Ti2CN (R-3m) by phonons alone in r²SCAN, at 300 K => electron MFP at 300 K from r²SCAN 7.0 nm
ThSbTe (P4/nmm, no. 129) by phonons alone in r²SCAN, at 300 K => electron MFP at 300 K from r²SCAN 7.5 nm
Ni2Ge (Pnma, no. 62) by phonons alone in r²SCAN, at 300 K => electron MFP at 300 K from r²SCAN 6.4 nm
Hf2Pd3Cu (P4mm, no. 99) by phonons alone in r²SCAN, at 300 K => electron MFP at 300 K from r²SCAN 19.9 nm